Simulation summary

crystal; space group; method; lowest q = 0 optical phonon frequency ν_opt (minus sign if imaginary) [cm^-1]
Hf3B4; No. 71; PBEsol; 148.8
PbSnS2; No. 38; r2SCAN+rVV10; -91.75